DFT results

non-crystalline Ga$_2$O$_3$, Ga atom (with a share of the trapped electrons; neighbours O at 1.94, 1.96, 2.02 and 2.02 Å; nearest metal Ga at 2.42 Å; 3.49 Å from the defect) at an O vacancy holding one H (charge -1; as H on metal; the missing O was bonded to 3 Ga; nearest metals Ga at 1.9 Å, Ga at 2.0 Å, Ga at 2.2 Å, Ga at 3.0 Å and Ga at 3.2 Å) | HSE06 ΔSCF on r²SCAN geometries (remark: not checked against measurements; a learned potential made the glass; metals trap two of the electrons; without the cell's charged background, about 0.2 eV higher per unit of positive charge) | Ga 2p core-level shift (CLS) from the mean Ga binding energy in the pristine film -1.25 eV